Within r2SCAN on HSE06 geometries, a substitutional Si impurity at the B site complexed with a substitutional O impurity at the N site in h-boron nitride (space group P6_3/mmc, hexagonal) (at the measured lattice, charge +1, spin 1/2, about Cs symmetry, nucleus: B with 3 N at 1.44 to 1.46 Å, 3.13 Å from the atom with the most spin) (remark: in a test radical the isotropic part was over 25% off the all-electron value) is found to have an isotropic component of the boron-11 hyperfine interaction of -0.75 MHz and a ¹¹B anisotropic hyperfine constant b (A∥ = a + 2b) of 1.02 MHz.